Computed values

compound  space group  system  functional  E_strain [meV/atom]  mean biaxial stress (tension positive) [GPa]
In4GaP2Sb3  R3m  -1% biaxial strain in the (0001) plane  PBEsol  2.007  -1.102